When a substrate-free layer, 0.74 nm thick, parallel to the (10-11) plane of vanadium disilicide (VSi2) (space group P6_222, No. 180) (16 atomic layers, both faces Si-terminated and cut 0.60 Å above the next Si layer) is calculated with RPBE on rescaled r²SCAN geometries (remark: not checked against measurements), the E − E_bulk per atom (0 K, μ of excess atoms set to that of diamond-cubic Si) is 0.406 eV per atom and the excess energy normalized by nominal surface area (T = 0 K, extra atoms referred to diamond-phase Si) is 1.88 J/m2.

We ran collision-limit rate theory on CCSD(T)//ωB97X-D3(BJ) on the gas-phase protolysis CuCl + CH3CH2OH → Cu(CH3CH2O) + HCl (remark: the same calculation in ωB97M-V missed its lab check on rates; no saddle was found, and the real rate may be far lower; the pair may be trapped as a complex) and found that its log10 of an upper limit on the rate constant (cm³ molecule⁻¹ s⁻¹) at 100 °C in the high-pressure limit is -25.9, its log10 of an upper limit on the rate constant (cm³ molecule⁻¹ s⁻¹) at 200 °C in the high-pressure limit is -22.4, its log10 of an upper limit on the rate constant (cm³ molecule⁻¹ s⁻¹) at 300 °C in the high-pressure limit is -20.1 and its log10 of an upper limit on the rate constant (cm³ molecule⁻¹ s⁻¹) at 400 °C in the high-pressure limit is -18.5.

We ran r²SCAN+rVV10 on a vacuum-separated Hf0.5Zr0.5O2 (110) slab containing 8 cation layers and constructed from the monoclinic structure (space group P21/c) (Hf and Zr in alternate planes, with 3 HF taken up on each face per 38 Å² cell) (remark: not checked against measurements; sensitive to the arrangement of H) and found that its mean bond distance of OH bridging 3 cations on the side with the higher vacuum level is 2.28 Å, its mean net charge per OH from Bader analysis (bound to 3 cations, higher-vacuum-level face) is -0.68 e, its mean bond distance of H2O attached to 1 cation on the side with the higher vacuum level is 2.22 Å and its mean QTAIM charge of H2O bonded to 1 cation at the surface with the higher vacuum energy level is 0.05 e.

When the reaction Si-N + H2 → Si-H + H-N of one molecule with one Si-N bond in a-SiCN:H (21 at.% H, Si46N32C26H28) (at one 1.94 Å bond picked for a low transition state, with the attacked Si bonded to 2 N and 2 C, and the leaving N to 3 Si at angles of 103° and 144° to the bond) is calculated with rev-vdW-DF2 on r²SCAN+rVV10 geometries (remark: not checked against measurements; the glass is a bond-switching model; this glass's gap and easiest reactions may be those of defects), the reactant complex energy with respect to the isolated molecule and the empty glass is 0.43 eV.

When Zn-substituted 4H-SiC (P63mc, 2.78% of C atoms replaced, dopant density 1.3×10²¹ cm⁻³) (periodic array of neutral dopants, site beside 4 Si (hexagonal), at the undoped r2SCAN lattice, site symmetry 3m, no spin-orbit coupling) is calculated with HSE06 on r²SCAN geometries (remark: not checked against measurements; another form is close in energy, and other methods may prefer it), the computed average majority-spin Zn p-level energy in the gap above the valence-band edge is 1.24 eV, the computed lower band edge of the majority-spin Zn p defect band within the gap, above E_V is 1.18 eV, the computed upper edge of the majority-spin Zn p in-gap level relative to the VBM is 1.27 eV, the fractional occupation of the in-gap Zn p level in the majority spin channel is 100 % and the Zn projection of the majority-spin Zn p-like in-gap band is 28 %.

When a surface As atom (bonded to H and 3 In; 0.4 Å below the adsorbate-free surface's top heavy atom) beside the adsorbed product of the step H2O → OH* + H* (H2O dissociates at a bond to H) on bare, unpassivated (110) InAs (coverage 0.64 per nm²) is calculated with r²SCAN+rVV10 (remark: the product may have lower forms), the internuclear distance of the arsenic-hydrogen bond is 1.51 Å, the distance from As to its nearest bonded In neighbour is 2.62 Å and the largest bonded As–In distance is 2.76 Å.

When the etch step *GaF2 + *O + HF(g) + H2O(g) → *GaF2-F + *O-H + H2O(g) (HF splitting its H-F bond over GaF2 and O, with H2O as the proton's relay) on fluorinated β-Ga2O3(010) with 2.9 terminal and 8.7 bridging F per nm² (at a site with one Ga that starts bonded to F at 1.75, F at 1.99, O at 1.87, O at 1.87 and O at 2.05 Å, 1.37 nm² cell) is calculated with HSE06-D3(BJ)//r²SCAN+rVV10 (remark: not checked against measurements; the surface is metastable, as it has a lower form), the E_coads (both molecules before reaction, negative when bound) is -2.42 eV and the ΣE(isolated products) − ΣE(isolated reactants) is -0.38 eV.

We ran CCSD(T)//ωB97X-D3(BJ) on gaseous La(NH2)(OEt)2 (name: amidodiethoxolanthanum) (remark: not checked against measurements) and found that its vertical ionization potential is 8.39 eV, its adiabatic IP is 7.44 eV and its EA_vert is 0.34 eV.

We ran HSE06 on Zn_i in zincblende SiGe (an ordered alloy, charge +1, spin 1/2, about Td symmetry, nucleus: Si with 4 Ge at 2.40 Å, 7.22 Å from the atom with the most spin, mean of 4 alike) and found that its spin-up minus spin-down electron count in the atom's Voronoi cell is 0.001 electrons and its net s-electron spin within the atom's projector augmented-wave sphere is 0.001 electrons.

We ran r²SCAN+rVV10 on initially bare α-quartz SiO2(0001), closed by siloxane bridges, after adsorbing 2.8 HBr per nm² (1.44 nm² cell) (remark: a rebuilt layer, which a real surface needn't reach) and found that its ΔE_vac vs. the unmodified surface (referenced to the potential deep in the slab) is -0.31 eV.

When (0001)-oriented wurtzite Al0.67Sc0.33N between shorted (110)-oriented tungsten electrodes (8 cation planes thick, ordered alloy with zigzag chains of the rarer cation, bcc W strained to fit the film, abrupt single-domain model, with 2/3 N added for each outermost cation at its top interface, at the bottom electrode) is calculated with PBEsol on r²SCAN+rVV10 geometries (remark: the same calculation in r2SCAN+rVV10 missed its lab check; an electrode reconstructed; includes any change in the interface's bonding), the switching-induced shift of the electron injection barrier (P away from minus toward the electrode) is -0.45 eV.

When the surface reaction MoF5* → MoF4* + F* on silicon-terminated Mo3Si(110) precovered with 5.9 CH3/nm² (1.35 nm² cell) is calculated with harmonic transition-state theory on rev-vdW-DF2 (remark: this method missed its lab check on clean surfaces' barriers; the surface itself rearranges; the layer rearranges into a higher form than its reference, and a lower one may exist; may be too fast, as any rise to the separated fragments isn't counted; further bonds break past the saddle), the common logarithm of the reaction probability per surface collision from the gas phase at 300 °C, layer blocking not included is 0.0.

We ran RPBE on Ag→Ru substitution (Ag in place of Ru) at the Σ3 (111)[1-10] symmetric tilt GB in CsCl-structure RuAl (one solute atom per 0.62 nm²) (remark: not checked against measurements) and found that its segregation energy at the most stable site, relative to a substitutional site in bulk RuAl (negative = favorable segregation) is 0.24 eV.

When the etch step (*NH)2(*O)Si(OH) + H2O(g) + H2O(g) → (*NH)(*O)Si(OH)2 + *NH2 + H2O(g) (H2O breaking the Si-N back bond, with a second H2O as the proton's relay) on NH2/OH/NH-terminated a-Si2N2O (1.7, 3.4 and 3.4 groups/nm², respectively) (at the Si that starts bonded to O at 1.62, O at 1.66, N at 1.70 and N at 1.73 Å, whose 1.73 Å bond breaks, 1.18 nm² cell) is calculated with HSE06-D3(BJ)//r²SCAN+rVV10 (remark: not checked against measurements; one patch of a glass that a learned potential made; one site of one small amorphous model; the surface is metastable, as it has a lower form), the E_coads (both molecules before reaction, negative when bound) is -1.41 eV and the ΔE_rxn (separated reactants → separated products, best site found) is -0.89 eV.

We ran harmonic transition-state theory on r²SCAN+rVV10//rev-vdW-DF2 on the reaction Rh(CO)* → Rh* + CO* on Si-terminated MnP-type RhSi(011) (axes b < a < c) precovered with 15.2 Si per nm² (1.58 nm² cell) (remark: the same calculation in rev-vdW-DF2 missed its lab check on clean surfaces' barriers; the surface itself rearranges) and found that its log10(k_f/s⁻¹) at 200 °C is -1.0, its log10(k_f/s⁻¹) at 300 °C is 1.3 and its log10(k_f/s⁻¹) at 400 °C is 2.9.

When the reaction Si-Si + HCl → Si-Cl + H-Si of one molecule with one Si-Si bond in hydrogenated amorphous silicon (a-Si:H) containing 10% hydrogen (H12Si108 supercell) (at one 2.33 Å bond picked for a low transition state, with the attacked Si bonded to 4 Si, and the leaving Si to 4 Si at angles of 89°, 111° and 134° to the bond) is calculated with r²SCAN on r²SCAN+rVV10 geometries (remark: barely checked against measurements; a learned potential made the glass; other bonds change too; probably about 0.2 eV too low, to judge by coupled cluster on molecules), the E_TS − E(lowest state of the molecule beside the bond) is 0.61 eV.